Computed values

antifluorite lithium oxide, uniaxially strained by +4.5% along [111], zero transverse strain | rigid-ion Morse (force field) | strain energy 10.22 meV per atom | uniaxial stress (tension positive) 8.354 GPa
1T-HfSe2 (space group P-3m1), +0.75% biaxial strain in the (0001) plane | r2SCAN+D3(BJ) | strain energy 1.216 meV per atom | mean in-plane normal stress in the tension-positive convention 1.092 GPa
NaCuC2 (space group P4/mmm), -1% uniaxial strain along [100] | mBEEF | strain energy 0.558 meV per atom | uniaxial stress (tension positive) -0.843 GPa
KTaO3 (space group Pm-3m), -1.5% biaxial strain in the (110) plane | DFT (PBEsol) | strain energy 7.861 meV per atom | mean in-plane normal stress in the tension-positive convention -6.494 GPa
zirconium germanate (space group Cmmm), ε_[100] = -0.75%, uniaxial | rigid-ion Morse (force field) | strain energy 0.706 meV per atom | uniaxial stress (tension positive) -2.730 GPa
α-germanium telluride (space group R3m), ε_[11-20] = +1%, uniaxial | DFT (PBEsol) | strain energy 0.627 meV per atom | uniaxial stress (tension positive) 0.766 GPa
BaCu$_{2}$GeSe$_{4}$ (space group I222), (001) plane strained biaxially by -0.75% | r2SCAN+rVV10 | strain energy 0.698 meV per atom | mean in-plane normal stress in the tension-positive convention -0.586 GPa
gallium nitride, shear strain of +4.5% between the [11-20] and [1-100] directions | PET-OMAD-S+D3(BJ) (machine-learned potential) | strain energy 7.163 meV per atom | tangential stress 4.544 GPa